DFT results

With rev-vdW-DF2, we obtain for MoOCl4* dissociation to MoOCl3* + Cl* on O/Mo(110) with 5.3 O atoms/nm² (simulation cell of 1.12 nm² in the surface plane) (remark: this method missed its lab check on clean surfaces' barriers; it may split as it lands; the layer rearranges into a higher form than its reference, and a lower one may exist) a reverse activation barrier from the separately adsorbed products of 0.89 eV.

Calculations on MoF6* → MoF5* + F* on Si-terminated tetragonal MoSi2(112) with 16.9 preadsorbed Si atoms/nm² (simulation cell of 1.24 nm² in the surface plane) with rev-vdW-DF2 (remark: this method missed its lab check on clean surfaces' barriers; the surface itself rearranges; the layer rearranges into a lower form than its reference; an adsorbed state may be short-lived; a ligand has nearly left the adsorbed molecule; the layer has a lower arrangement that the search missed; counts from the reactant's rearranged layer; only an estimate, as no saddle converged; further bonds break past the saddle) yield a reverse activation barrier from the separately adsorbed products of 0.70 eV.

With optB88-vdW//rev-vdW-DF2, we obtain for scission of surface-bound CHCHCHC into surface-bound CHCHC and CH on Ru(0001) predosed with O to 11.8 atoms/nm² (simulation cell of 1.02 nm² in the surface plane) (remark: the same calculation in rev-vdW-DF2 missed its lab check on clean surfaces' barriers; the layer rearranges into a higher form than its reference, and a lower one may exist) a reverse activation barrier from the separately adsorbed products of 0.87 eV.